compound; symmetry; theory; K_0 [GPa]; measured
NaNbO3; Cc; DFT (r2SCAN); 46; NaNbO3 (Pbcm): bulk modulus 157.5 GPa (298 K)
Sc₂PtSi₆; Cmmm, no. 65; DFT (r2SCAN); 103; -